Task: estimate the HSE06 result for Mo substituting for Zn (site 1 of 3) in 6H-ZnS (P63mc) (1 in 18).
Answer: theoretical width of the largest electronic gap close to E_F 1.674 eV and theoretical gap between the highest occupied and lowest unoccupied levels 1.376 eV
In the lab, undoped ZnS (6H, P63mc) shows a band gap of 3.84 eV.